Calculated properties

formula, system, method, remark, computed band gap (counting any defect levels) [eV]
rock salt AlN with Ca on 4.17% of the cation sites and Ti on 4.17% of the cation sites, "stress-free, one quasi-random Al44Ca2Ti2N48 cell", HSE06 on r2SCAN+rVV10 geometries, this method missed its lab check, 2.87